Calculated properties

Pt₃TeS₄Se [R3], two-dimensional crystal, 2-layer by DFT (LDA) (remark: doubtful) -> E_vac − E_CBM 4.3 eV
Cs₃K₂NaAs₂ [C2/m] by DFT (PBEsol) (remark: doubtful: the cell and its end members may not have kept one structure) -> excess enthalpy over a mechanical mixture of R-3m Cs₃Na₃As₂ and R-3m Cs₃K₃As₂ -13.03 meV atom⁻¹
CaVGe3 [P63/mmc], (10-10) surface, 5.3 Å film by DFT (r2SCAN) (remark: doubtful) -> D(E) averaged from about 0.2 eV below to about 0.2 eV above E_F 0.427 states/eV per atom
Rh6Zn5B [Immm] by AM05 -> D(E) averaged from about 0.4 eV below to about 0.4 eV above E_F 0.721 states/eV per atom
Pb₄SnS₄Te [I4mm] by hybrid DFT (HSE06) -> theoretical band gap E_g 1.1 eV
Ga₇Al₃ [C2/m], (100) surface plane, 7.4 Å thin film by DFT (PBEsol) -> average nearest-neighbor distance 2.792 Å, height difference between the highest and lowest nuclei in the film 5.814 Å, minimum distance between any two atoms 2.747 Å
TaW₂SnS₈ [P3m1], neutral antisite tantalum on the tungsten sublattice (TaW) (site 2 of 2), 36-atom cell, μ_i = μ_i(pure element) by rVV10 -> formation energy -1.1 eV
ZrTi2O6 [C2], neutral O vacancy (site 2 of 3), 36-atom cell by DFT (r2SCAN) -> theoretical widest band gap in the vicinity of the Fermi level 2.920 eV, theoretical energy gap between occupied and unoccupied states 1.380 eV
H₆AlO₄I [C2/c], sulfur substitutional on iodine (SI), 1/4 substitution by hybrid DFT (HSE06) -> theoretical widest band gap in the vicinity of the Fermi level 2.868 eV, theoretical energy gap between occupied and unoccupied states 2.090 eV, net μ_spin per cell 1 μ_B, largest atomic spin magnetic moment 0.603 μ_B
BaMgAuAg [R3m] by DFT (r2SCAN) -> a-axis lattice constant 4.770 Å, cell length c 16.88 Å
HfB₂ [P-3m1], sulfur substitutional on boron (SB), 1/36 substitution by DFT (PBEsol) -> ΔE_sub 4.7 eV
CuSbSnS₄ [Imma], lead substitutional on tin (PbSn), 1/4 substitution by DFT (LDA) -> ΔE_sub 0.6 eV
BaSr3Zn2 [C2/m], (110) surface, 8.6 Å film by DFT (r2SCAN) -> γ_surf 0.5 J/m2
Ba₂Pt₆SnGe [C2/m] by SCAN -> D(E) averaged from about 0.4 eV below to about 0.4 eV above E_F 0.310 states/eV per atom
Sc₂CuGa₃ [P3m1], (11-20) surface plane, 6.3 Å thin film by DFT (PBEsol) -> γ_surf 1.6 J/m2
La₄Ti₂Zn₂BiAs₃O₄ [Fmm2] by SevenNet-l3i5 (machine-learned potential) -> average volume per atom 20 A^3/atom
fluorite-type AuGa₂, (111) surface plane, 10.5 Å thin film by DFT (r2SCAN) -> D(E) averaged from about 0.2 eV below to about 0.2 eV above E_F 0.426 states/eV per atom
CsBH₄ [F-43m], (001) surface plane, 10.8 Å thin film by hybrid DFT (HSE06) -> height difference between the highest and lowest nuclei in the film 8.753 Å, minimum distance between any two atoms 1.227 Å
Si₇C₃ [I-4m2], neutral carbon vacancy defect (VC) (site 2 of 2), supercell of 50 atoms, under carbon-rich conditions by hybrid DFT (HSE06) (remark: doubtful: it includes the strain energy of another functional's geometry) -> formation energy 4.0 eV
AgTl₂CrCl₆ [C2/m] by r2SCAN+rVV10 -> theoretical widest band gap in the vicinity of the Fermi level 1.719 eV, theoretical energy gap between occupied and unoccupied states 1.719 eV
CsYMnBr6 [P312], (11-20) surface, 7.0 Å film by r2SCAN+rVV10 -> magnetic moment 0.6 μ_B/atom
Ca2GaSi [Amm2], (110) surface, 8.9 Å film by DFT (PBEsol) -> D(E) averaged from about 0.2 eV below to about 0.2 eV above E_F 0.565 states/eV per atom
Ca₃Sb₂S₄Te₂ [C2/m], neutral antisite tellurium on the calcium sublattice (TeCa) (site 2 of 2), 33 atoms per supercell by r2SCAN+D3(BJ) -> average outward displacement of the defect's nearest neighbors 0.103 Å, maximum atomic displacement in the host lattice 0.637 Å
SnGe4 [Cm], Bi substituting for Sn (site 1 of 2), 1 in 6 by hybrid DFT (HSE06) -> ΔE_sub 1.1 eV